Mo(PF3)6 adsorbed on Mo(110) precovered with 4.6 N per nm², 1.75 nm² cell
functional: rev-vdW-DF2
remark: this method missed its lab check on clean surfaces; the search may have missed a lower arrangement of the layer
E_ads (negative if bound): -0.55 eV
shift in adsorption energy vs. the clean surface (positive if weaker): -0.11 eV

CH₃NH₂ adsorbed on the (10-12) facet of NbSi₂ with Si as the terminating layer
functional: rev-vdW-DF2
remark: this method missed its lab check; the surface itself rearranges
E_ads (negative if bound): -1.05 eV
energy of formation from CH₄(g), NH₃(g) and H₂(g): -0.01 eV

CO2 adsorbed on Si0.5Ge0.5(100), with OH on each dimer's Si and H on its Ge, on alternate sides of the row, coverage 0.82 per nm², intact
functional: r2SCAN+rVV10
remark: not checked against measurements; one random arrangement of the alloy; at best metastable, as a reacted form is lower in r2SCAN+rVV10
adsorption energy E_ads (negative = exothermic): -0.35 eV

Co(CO)₃(NO) on fluorinated α-Al₂O₃(0001) with 15.3 bridging F/nm², molecularly adsorbed at 0.73 per nm²
functional: r2SCAN+rVV10
remark: not checked against measurements
adsorption energy E_ads (negative = exothermic): -0.40 eV

cyclo[CH(CH3)CH2CH2CH2CH2] adsorbed on Si-terminated ZrSi2(021) (axes c < a < b)
functional: r2SCAN+rVV10//rev-vdW-DF2
remark: the same calculation in rev-vdW-DF2 missed its lab check
E_ads (negative if bound): -0.49 eV
formation energy ΔEf with respect to gaseous CH₄ and H₂: 4.06 eV

Cl2 adsorbed on fluorinated β-Ga2O3(010), with 2.9 terminal F and 8.7 bridging F per nm², coverage 0.73 per nm², intact
functional: RPBE-D3//r2SCAN+rVV10
remark: not checked against measurements; the surface is metastable, as it has a lower form
adsorption energy E_ads (negative = exothermic): -0.36 eV

In(EtCp) adsorbed on α-cristobalite SiO2(101) with 4.9 single silanols per nm², molecularly adsorbed at 0.61 per nm²
functional: HSE06-D3//r2SCAN+rVV10
remark: the same calculation in r2SCAN+rVV10 missed its lab check
adsorption energy E_ads (negative = exothermic): -0.80 eV

SiCl3N(CH3)2 adsorbed on Si-terminated Mo5Si3(110)
functional: RPBE//rev-vdW-DF2
remark: the same calculation in rev-vdW-DF2 missed its lab check
E_ads (negative if bound): 0.32 eV
formation energy with respect to gaseous CH₄, NH₃, SiH₄, HCl and H₂: 0.13 eV

HfCl₄ on clean tetragonal SrTiO₃(001) with an outermost TiO₂ layer, molecularly adsorbed at 0.83 per nm²
functional: rev-vdW-DF2//r2SCAN+rVV10
remark: not checked against measurements; the real surface's reconstruction is left out
adsorption energy E_ads (negative = exothermic): -4.65 eV

atomic H adsorbed on Ge(100)-(2×1), with one SH and one H on each dimer, and every SH on the same side of the row, coverage 0.78 per nm²
functional: rev-vdW-DF2//r2SCAN+rVV10
remark: not checked against measurements; a bond of the surface opens
adsorption energy E_ads (negative = exothermic): -1.63 eV
adsorption energy relative to ½ H₂: 0.80 eV

Rh(acac)(cod) adsorbed on Rh(111) precovered with 3.8 NH per nm², 1.57 nm² cell, acac: acetylacetonate, cod: 1,5-cyclooctadiene
functional: optB88-vdW//rev-vdW-DF2
remark: the same calculation in rev-vdW-DF2 missed its lab check on clean surfaces
E_ads (negative if bound): -2.03 eV
shift in adsorption energy vs. the clean surface (positive if weaker): 0.71 eV

AlMe3 adsorbed on hydroxylated monoclinic HfO2(-111), with 2.3 terminal OH and 2.3 bridging OH per nm², molecularly adsorbed at 0.76 per nm²
functional: RPA@PBEsol//r2SCAN+rVV10
remark: not checked against measurements; counts from the monomer, though the vapour can be largely dimers
adsorption energy E_ads (negative = exothermic): -1.83 eV

O₃ adsorbed on a-Si₂N₂O (1.7 NH₂ nm⁻², 3.4 OH nm⁻², 3.4 NH nm⁻²), molecularly adsorbed at 0.85 per nm²
functional: rev-vdW-DF2//r2SCAN+rVV10
remark: not checked against measurements; the gap nearly closes, so it's sensitive to the cell and method; one small patch, and a learned potential made the glass; the surface is metastable, as it has a lower form; at best metastable, as a reacted form is lower in r2SCAN+rVV10
adsorption energy E_ads (negative = exothermic): -0.49 eV

NEt3 adsorbed on bare W(110), molecularly adsorbed at 0.88 per nm²
functional: r2SCAN+rVV10
remark: this method missed its lab check
adsorption energy E_ads (negative = exothermic): -1.39 eV

aniline adsorbed on hydroxylated monoclinic ZrO2(-111), with 4.5 bridging OH per nm², coverage 0.75 per nm², intact
functional: RPBE-D3//r2SCAN+rVV10
remark: not checked against measurements; a bond of the surface opens
adsorption energy E_ads (negative = exothermic): -1.35 eV

AlMe3 adsorbed on hydroxylated bixbyite In2O3(111), with 3.4 bridging OH per nm², molecularly adsorbed at 0.56 per nm²
functional: RPA@PBEsol//r2SCAN+rVV10
remark: not checked against measurements; counts from the monomer, though the vapour can be largely dimers; at best metastable, as a reacted form is lower in r2SCAN+rVV10
adsorption energy E_ads (negative = exothermic): -1.81 eV